DFT results

| formula | system | method | remark | formation energy w.r.t. H2 gas [eV] | weakening of adsorption relative to the clean surface (positive if weaker) [eV] |
|---|---|---|---|---|---|
| adsorbed H atom on the Si-terminated (011) surface of PtSi (cell axes b < a < c) carrying 7.6 preadsorbed Pt per nm² | 1.58 nm² of surface per periodic cell | rev-vdW-DF2 | this method missed its lab check on clean surfaces; the surface itself rearranges; the layer rearranges into a lower form than its reference | -0.61 | 0.03 |